First-principles data

* lone W adatom on the Si-alloyed Ru(0001) surface, with Si in 25% of top-layer sites: transition-state theory on RPBE with PBEsol's prefactor (remark: not checked against measurements; the added element's arrangement is assumed; the prefactor is assumed, and may be tenfold off) Γ_ex per path for adatom exchange with a surface atom at 25 °C 1100 s⁻¹, Γ_ex per path for adatom exchange with a surface atom at 100 °C 82000 s⁻¹, Γ_ex per path for adatom exchange with a surface atom at 250 °C 1.1e+07 s⁻¹, Γ_ex per path for adatom exchange with a surface atom at 400 °C 1.8e+08 s⁻¹
* 4H-silicon carbide (P63mc, no. 186), Cr-on-Si substitution, 4H polytype, charge -1, spin 3/2, on the quasi-cubic site of Si, about Cs symmetry, nucleus: Cr with 4 C at 2.00 to 2.03 Å, part of the defect and with the most spin: DFT-HSE06 (remark: not checked against measurements) ⁵³Cr quadrupole coupling constant 31.5 MHz, asymmetry parameter of the electric-field-gradient (EFG) tensor 0.57
* gas-phase reaction HfCl4 + Si(NH2)4 → Hf(NH2)Cl3 + SiCl(NH2)3, second reactant: a molecular model of an amino group; surface modeled: silicon nitride: r2SCAN-D4//ωB97X-D3(BJ) (remark: not checked against measurements; the pair has a much lower bound form, so the molecule may stay on the site instead) enthalpy change of the reaction at 298 K 35.3 kJ/mol
* the second transition state in the aqueous cleavage of the Ge-Ge bond of GeF3-GeH3 (a cluster model of germanium) by F⁻, 3 further explicit waters, etchant at 1 mol/L, associative path; at this point: Ge-O forms: B3LYP-D4/C-PCM interatomic distance r(Ge-Ge) for the bond to the departing group 2.438 Å, magnitude of the unstable-mode frequency 56 1/cm, length of the forming Ge–O bond 2.614 Å, attack angle relative to the bond to the leaving group 79 deg
* splitting of the B(OH)2-OSi(OH)3 cluster (borosilicate glass model) at its B-O linkage by F⁻ in aqueous medium, associative pathway, 3 additional explicit waters, etchant concentration 1 mol/L: DLPNO-CCSD(T)/CBS//B3LYP-D4 plus ωB97M-V/SMD solvation (remark: this method missed its lab check) free energy of activation ΔG_act (25 °C, max. rise from reactants or any prior minimum) 68.4 kJ/mol, log10 of the Eyring rate constant per bond (s⁻¹) at 25 °C and 1 M etchant 0.8
* rutile-type TiO2 with 4 substitutional Y on the Ti sublattice and 2 vacancies on the O sublattice per 8-formula-unit cell, lowest-energy configuration in the search, zero-stress geometry, symmetry P1, a ≤ b along the parent rutile axes: DFT-PBEsol (remark: not checked against measurements; the rutile cell is probably only metastable) cell length a 4.479 Å, unit cell parameter b 4.984 Å, unit-cell dimension c 3.408 Å, volume per formula unit 37.39 Å3, maximum lattice angle deviation from 90° 10.5 deg
* isolated neutral V–Ga diatomic system, for the lowest-energy unrestricted determinant found: scalar-relativistic r2SCAN expectation value of S² at a separation of 0.6 Å 2.02, expectation value of S² at a separation of 0.7 Å 2.02, expectation value of S² at a separation of 0.8 Å 2.02, expectation value of S² at a separation of 0.9 Å 2.01, expectation value of S² at a separation of 1 Å 2.10, expectation value of S² at a separation of 1.1 Å 2.13
* EtSH adsorbed on bare α-Al2O3(0001), undissociated, 0.73 molecules/nm²: RPA+rSE@PBEsol//r2SCAN+rVV10 adsorption energy (negative if bound) -1.36 eV
* protonolysis reaction SiH2I2(g) + HCl(g) → SiH2ClI(g) + HI(g): transition-state theory with Eckart tunneling on PBE0-D3(BJ)//ωB97X-D3(BJ) (remark: the same calculation in ωB97M-V missed its lab check on rates) log10 k_HPL at 100 °C (k in cm³/molecule/s) -31.1, log10 k_HPL at 200 °C (k in cm³/molecule/s) -27.2, log10 k_HPL at 300 °C (k in cm³/molecule/s) -24.6, log10 k_HPL at 400 °C (k in cm³/molecule/s) -22.8
* a free-standing (10-10) film of 6 cation layers cut from wurtzite (P63mc) ZnO, 2×1 cell, with 3 H2O taken up on each face per 34 Å² cell: PBEsol on r2SCAN+rVV10 geometries (remark: not checked against measurements) relative energy (bulk P63mc wurtzite plus free H2O at 0 K set to zero) -112.6 meV per cation
* C2H5* + O* → C2H4* + OH* step on the (211) surface of Ir: rev-vdW-DF2 (remark: not checked against measurements) Δ_rE for separately adsorbed species -0.42 eV
* amorphous HfO2 with 6.7×10¹⁴ OH/cm², tetrakis(dimethylamido)titanium adsorbed, in-plane cell area 1.19 nm²: r2SCAN+rVV10 (remark: includes a rearrangement of the surface; one patch of a glass that a learned potential made) nearest-neighbor distance from the molecule's Ti to surface O 2.04 Å, nearest-neighbor distance from the molecule's N to surface Hf 2.33 Å, nearest-neighbor distance from the molecule's N to surface H 1.78 Å, maximum Ti-N bond elongation upon adsorption 13 %, Bader net charge of the adsorbate 0.05 e
* OH-covered amorphous SiO2 (4.1 nm⁻²), etch step (*O)Si(OH)3 + H2O(g) → *OH + Si(OH)4(g) (H2O breaking the last Si-O back bond, with a neighbouring group of the surface as the proton's relay; once the site has reacted with 1 H2O), initial d(Si–O) = 1.61, 1.62, 1.63, 1.64 Å at one Si site, 1.45 nm² supercell: r2SCAN+rVV10 (remark: not checked against measurements; one patch of a glass that a learned potential made; one site of one small amorphous model; the surface is metastable, as it has a lower form) E_ads of the reactant prior to reaction (more negative = stronger binding) -0.65 eV, overall reaction energy, separated reactants to separated products 0.84 eV, ΔE (separated reactants → separated products, best site) 0.75 eV, ΔE_rxn (separated reactants → adsorbed products, before desorption) -0.48 eV, desorption energy of the volatile product 1.32 eV
* scission of the Si–N bond in a corner SiF-NH moiety of the Si4(NH)6 cage, a molecular model of silicon nitride with H substituents at the remaining corners, by HF in an aqueous medium, 3 additional explicit water molecules, 1 M etchant, associative pathway, not the lowest path found: ωB97M-V/SMD//B3LYP-D4 (remark: this method missed its lab check; ωB97M-V's Si-N barriers are far below those from measured etch rates) free energy of activation ΔG_act (25 °C, max. rise from reactants or any prior minimum) 44.5 kJ/mol
* Fe in place of Al at the 180° domain wall on (10-10) in wurtzite AlN, the zigzag inversion boundary IDB*, charge 0, one defect per 93 Å² of wall: r2SCAN+rVV10 (remark: not checked against measurements) E_bind (defect–wall, positive when attractive) 0.021 eV, absolute value of the defect energy difference between the two domains 0.000 eV
* Mo(PhEt)2 adsorbed on Mo(110), PhEt: ethylbenzene: r2SCAN+rVV10//rev-vdW-DF2 (remark: the same calculation in rev-vdW-DF2 missed its lab check on binding energies) ΔG of adsorption at 200 °C and a pressure of 10 Pa, harmonic adsorbate model -1.18 eV, ΔG of adsorption at 300 °C and a pressure of 10 Pa, harmonic adsorbate model -0.88 eV, ΔG of adsorption at 400 °C and a pressure of 10 Pa, harmonic adsorbate model -0.59 eV
* the gas-phase reaction SiMe2(NMe2)2 + H2O → SiMe2(NMe2)(OH) + HNMe2: CCSD(T)//PBE0-D3(BJ) (remark: not checked against measurements; the barrier from the reactants' complex may be much higher) H_TS − ΣH(separated reactants) at 298 K, one step 86.0 kJ/mol
* Si0.5Ge0.5(100), with OH on each dimer's Si and H on its Ge, on alternate sides of the row, etch step (*Ge)2(*GeH)Si(OH) + HF(g) → (*Ge)2(*GeH)SiF + H2O(g) (HF replacing OH), at the Si that starts bonded to O at 1.66, Ge at 2.39, Ge at 2.39 and Ge at 2.46 Å, whose 1.66 Å bond breaks, 1.22 nm² cell: r2SCAN+rVV10 (remark: its k-points omit Γ, so the gap may be too wide; one random arrangement of the alloy) HOMO level of the slab before the etch step (E_vac = 0) -4.73 eV, energy of the lowest unoccupied state of the initial slab, referenced to vacuum -3.24 eV, slab HOMO energy vs. vacuum after reaction, with any gas-phase product removed -4.96 eV
* threefold-coordinated Si atom bonded to two Si and one O, close to the HfO2/Si(001) interface, 0.4 Å into the Si from interface 1, the upper (001) face of Si against HfO2, total charge 0, reaction: Si• + HF → Si-F + H: DFT-HSE06 (remark: one path at one site in one model; the released atom ends up bonded, not free; an end point may not be fully relaxed; the path dips below its start; the reactants have a lower arrangement; not checked against measurements) reaction energy -1.00 eV
* the gas-phase oxidative addition NiCl2 + NH3 → NiH(NH2)Cl2: PW6B95-D3(BJ) on a saddle from the learned potential OrbMol-v2 (remark: not checked against measurements; DFT didn't confirm this saddle) transition-state electronic energy relative to the separated reactants (triplet path) 239.0 kJ/mol
* aqueous conversion of [RuF3(OH)(H2O)2] (octahedral, triplet) to [RuF3(OH)(H2O)2] (octahedral, singlet): r2SCAN-D4/SMD//B3LYP-D4 with no outer waters (remark: not checked against measurements) standard-state Gibbs free energy change (25 °C) 88.6 kJ/mol
* brookite TiO2 with 4 Ga for Ti and 2 O vacancies in 8 formula units, lowest-energy config. found, stress σ = 0, s.g. P21: r2SCAN+rVV10 (remark: not checked against measurements; the brookite cell's phonons weren't tested) shortest lattice parameter 5.131 Å, second-longest lattice constant 5.490 Å, maximum cell edge length, max(a, b, c) 9.645 Å, volume per formula unit 33.77 Å3, maximum deviation of the atoms from their ideal crystallographic positions 0.94 Å
* H2S on the SrO-terminated, hydroxylated tetragonal SrTiO3(001) surface (3.3 nm⁻² OH bridging two Sr atoms, 3.3 nm⁻² lattice OH), coverage 0.83 per nm², reacted: split into SH (on Sr) and H (on O), 1 S-H bond opened: r2SCAN+rVV10 (remark: not checked against measurements; the real surface's reconstruction is left out; the surface is metastable, as it has a lower form; other products may be lower) reactive adsorption energy from the gas (negative if exothermic) -1.37 eV
* Σ93 (825)[11-2] symmetric tilt grain boundary in fcc Al: LAK + Landauer transport (remark: the same calculation in r2SCAN missed its lab check) area-specific resistance 0.371 fΩ m², average electron reflection coefficient 33.7 %, G/A (Landauer) 0.9090 ×10¹⁵ S/m²
* a free-standing (111) film of 4 cation layers cut from polar orthorhombic (Pca21) Hf0.5Zr0.5O2, polar axis c, Hf and Zr in alternate planes, 1×2 cell, with 1 × (O²⁻ added on the positive face and O²⁻ taken off on the negative face) per 91 Å² cell: r2SCAN+rVV10 (remark: not checked against measurements) surface stress f_xx (x along the 7.14 Å cell edge, tensile > 0) 4.05 N/m, surface stress in the in-plane direction orthogonal to the 7.14 Å edge of the surface cell (positive values tensile) 3.90 N/m, magnitude of the shear component of the surface stress along the 7.14 Å axis 0.67 N/m
* gaseous SnH2(vinyl), name: dihydrido(vinyl)tin: binary-encounter-Bethe (BEB) theory on Hartree-Fock orbitals with an ωB97M-V threshold (remark: not checked against measurements) maximum total electron ionization cross section σ_max 9.90 Å², electron kinetic energy at the ionisation cross-section peak (E_peak) 61 eV
* Ni(111) with an adlayer of O atoms, slab cell with a surface area of 0.85 nm²: harmonic free energies on rev-vdW-DF2 (remark: not checked against measurements; rough, and ignores reactions) equilibrium coverage at 400 °C and 10 Pa O2 9.4 per nm²
* amorphous In-Ga-Zn-O (In:Ga:Zn = 1:3:6), Ga atom (bonded to 4 O at 1.85 to 1.90 Å), quenched structure 4, no defects: LAK on r2SCAN geometries (remark: such values missed their lab check; a learned potential made the glass) ⁷¹Ga quadrupolar coupling constant C_Q 22.7 MHz
* SiH2I2(ads) → SiHI2(ads) + H(ads) on Si-terminated PtSi(011) (axes b < a < c): r2SCAN+rVV10//rev-vdW-DF2 (remark: the same calculation in rev-vdW-DF2 missed its lab check; the barrier may be too low, as DFT didn't follow the whole path) transition-state energy relative to the adsorbed reactant 0.34 eV, transition-state level on the energy profile, with the gas-phase reactant as zero -0.30 eV
* Ag_Ta in a-Ta50N32O18, avg. over sites: PBEsol on r2SCAN geometries (remark: not checked against measurements; a learned potential made the glass) energy of substitution with Ag and Ta chemical potentials taken from the bulk elements 2.14 eV
* bare GaN(10-10), surface Ga atom (bonded to 3 N, and to C of the adsorbate; 0.2 Å above the adsorbate-free surface's top heavy atom) beside reacted SiMe3(NMe2) (split into C4H12NSi (on Ga and N) and CH3 (on Ga)), coverage 1.01 per nm²: PBEsol ΔSCF on r2SCAN+rVV10 geometries (remark: its lab check passed, but had no case like this; other products may be lower) E_B(Ga 2p3/2) − E_B(substrate Ga 2p3/2) 0.36 eV
* a-Si3N4 slab terminated by NH2 (4.3 nm⁻²) and NH (4.3 nm⁻²), reaction N-H* + RuCp2 → N-Ru(C5H5)* + CpH (RuCp2 = bis(cyclopentadienyl)ruthenium), 1.16 nm² periodic slab, gas held at 10 Pa: transition-state theory on r2SCAN+rVV10 (remark: this method missed its lab check on sticking probabilities; its edge-sharing tetrahedra may be unusually reactive; one patch of a glass that a learned potential made; the slab has a lower form) log10(r_net / s⁻¹) per site at 150 °C, competing reactions neglected -21.0, log10(r_net / s⁻¹) per site at 250 °C, competing reactions neglected -17.1, log10(r_net / s⁻¹) per site at 350 °C, competing reactions neglected -14.4, log10(r_net / s⁻¹) per site at 450 °C, competing reactions neglected -12.5